compound, space group, system, functional, remark, CQ(⁴⁷Ti) [MHz]
beta-gallium(III) oxide, No. 12, "titanium–fluorine complex (Ti_Ga–F_O), charge +1, spin 1/2, on the O site with 3 Ga at a mean 1.91 Å and the Ga site with 6 O at a mean 2.00 Å, about C1 symmetry, nucleus: Ti with 5 O at 1.95 to 2.14 Å and 1 F at 2.14 Å, part of the defect and with the most spin", DD-PBE0 on HSE06 geometries, not checked against measurements, -32.4
HZO, No. 7, "titanium–fluorine complex (Ti_Hf–F_O), polar orthorhombic phase, Hf and Zr in alternate (001) planes, charge +2, spin 1/2, on the O site with 1 Hf and 2 Zr at a mean 2.11 Å, about C1 symmetry, nucleus: Ti with 6 O at 1.88 to 2.11 Å and 1 F at 2.44 Å, part of the defect, 2.1 Å from the atom with the most spin", DD-PBE0 on HSE06 geometries, not checked against measurements, 46.4